Computed values

Formula	Space group	System	Functional	Remark	Result
Ne + Au system (two neutral atoms in free space)	-	different orbitals for different spins, lowest state found	scalar-relativistic r2SCAN	-	expectation value of S² (1.2 Å apart) 0.75; expectation value of S² (1.3 Å apart) 0.75; expectation value of S² (1.4 Å apart) 0.75; expectation value of S² (1.5 Å apart) 0.75; expectation value of S² (1.6 Å apart) 0.75; expectation value of S² (1.8 Å apart) 0.75
bixbyite In2O3	Ia-3	interstitial F next to interstitial H, charge 0, atom: F with 3 In at 2.14 to 2.43 Å and 5 O at 2.45 to 2.72 Å, part of the defect	PBEsol ΔSCF on r2SCAN geometries	such values missed their lab check, which had only other elements	core-level F 1s binding-energy shift (relative to F on O's site at charge +1) -1.49 eV
rutile TiO2 supercell (8 formula units) containing 1 oxygen vacancy and 2 La substituting for Ti	-	single-domain (101) thin film coherent with MoO2, at 0 K and constant strain, energetically preferred among sampled configurations, P1 structure, axes of the rutile parent cell	LDA	the same calculation in r2SCAN+rVV10 missed its lab check; the rutile cell is probably only metastable; the rutile cell is partly reconstructed; for one orientation of the dopants; undoped rutile TiO2 comes out much too soft	mean static permittivity 21.9; static permittivity normal to the film 27.3; static permittivity along a 20.7; static permittivity along b 20.0; static permittivity along c 24.9
Pca2₁ Hf0.5Zr0.5O2 with 12.5% Y on cation sites, compensated by vacancies on 3.12% of O sites	-	unstressed, disorder represented by a single Hf14Zr14Y4O62 quasirandom cell	PBEsol	not checked against measurements	calculated band gap (counting any defect levels) 3.8 eV
gas-phase dissociation TiMeCl → TiMe + Cl	-	-	r2SCAN-D4//ωB97X-D3(BJ)	not checked against measurements	bond dissociation energy at 0 K 4.94 eV
W(110) surface reaction step Zn(C2H5)2F(s) + WF5(s) → W(C2H5)F5(s) + Zn(C2H5)F(s), with (s) denoting an adsorbed surface species	-	-	harmonic transition-state theory on optB88-vdW//rev-vdW-DF2	the same calculation in rev-vdW-DF2 missed its lab check on barriers; an adsorbate has partly split; a reactant or product has no intact minimum; further bonds break past the saddle	log10 of the forward rate constant in s⁻¹ (200 °C, per site at unit coverages) 2.0; log10 of the forward rate constant in s⁻¹ (300 °C, per site at unit coverages) 3.9; log10 of the forward rate constant in s⁻¹ (400 °C, per site at unit coverages) 5.2
amorphous Al2O3 film surface with an areal OH density of 7.2/nm²	-	reaction OH* + ethanedithiol → C2H5S2* + H2O (ethanedithiol = 1,2-ethanedithiol), A = 1.11 nm², P = 10 Pa	transition-state theory on rev-vdW-DF2//r2SCAN+rVV10	this method missed its lab check on sticking probabilities; one patch of a glass that a learned potential made; the slab has a lower form	log10 of the net rate per site in s⁻¹, ignoring competing reactions (150 °C) 1.8; log10 of the net rate per site in s⁻¹, ignoring competing reactions (250 °C) 1.0; log10 of the net rate per site in s⁻¹, ignoring competing reactions (350 °C) 0.5; log10 of the net rate per site in s⁻¹, ignoring competing reactions (450 °C) 0.1
Pt	Fm-3m, #225	brittle cleavage along a (111) sheet of Ru solutes occupying Pt lattice sites, Ru areal density 3.72 nm⁻², i.e. 1 per 4 in-plane primitive cells, uncharged cell, interlayer spacing 2.27 Å at the cut	PBEsol on rescaled r2SCAN geometries	not checked against measurements	change in the rigid work of separation per Ru atom (from the pure crystal's) 0.61 eV; peak traction (in rigid separation, estimated at r2SCAN's peak opening) 33.3 GPa; relative change in the peak traction (from the pure crystal's, estimated at r2SCAN's peak opening) 8.4 %